First-principles data

Formula & Symmetry & Case & Method & Remark & Result \\
\hline
In$_4$NP$_2$As & R3m & - & PBEsol & - & min. optical phonon freq. at Γ (imag. as negative) 35.13 cm-1 \\
NbSnS$_2$Se$_2$ & P-3m1 & biaxial ε$_∥$ = +1.2%, (0001) plane & r2SCAN+D3(BJ) & without LO-TO splitting & highest phonon wavenumber at q = 0 (without LO–TO splitting) 358 cm-1 \\